Simulation summary

harmonic transition-state theory on rev-vdW-DF2 gives MoF6* dissociation to MoF5* + F* on CO/Mo(321) with 7.2 CO species/nm² (1.11 nm² surface supercell) (remark: this method missed its lab check on clean surfaces' barriers; the layer rearranges into a higher form than its reference, and a lower one may exist; may be too fast, as any rise to the separated fragments isn't counted) a base-10 logarithm of the reaction probability per incident gas molecule at 300 °C, if not blocked by the layer of 0.0.
harmonic transition-state theory on r²SCAN+rVV10//rev-vdW-DF2 predicts that the reaction Rh(EtCp)(chd)* → Rh(chd)* + (EtCp)* on Rh(111) precovered with 7.6 O per nm² (1.57 nm² cell, chd: 1,3-cyclohexadiene) (remark: the same calculation in rev-vdW-DF2 missed its lab check on clean surfaces' barriers; the layer has a lower arrangement that the search missed; counts from the reactant's rearranged layer; the top may be too high, as its layer is in a higher form than the reactant's; the search may have missed a lower arrangement of the layer; any barrier to entering the layer is left out; DFT didn't follow the whole path; the slab's lower magnetic state isn't used; may be too fast, as any rise to the separated fragments isn't counted) has a base-10 logarithm of the reaction probability per incident gas molecule at 300 °C, if not blocked by the layer of -4.2.